{"compound": "Li2PbO2", "space_group": "P212121", "method": "MACE-MPA-0 (machine-learned potential)", "bulk modulus [GPa]": 29}
{"compound": "BaSrAl8", "space_group": "C2/m", "method": "PET-OMAD-S (machine-learned potential)", "bulk modulus [GPa]": 51}
{"compound": "monoclinic Al5InP6", "space_group": "Cm", "method": "PET-OMAD-S (machine-learned potential)", "bulk modulus [GPa]": 80}
{"compound": "trigonal Cl2INa3", "space_group": "P-3m1", "method": "LDA", "bulk modulus [GPa]": 27}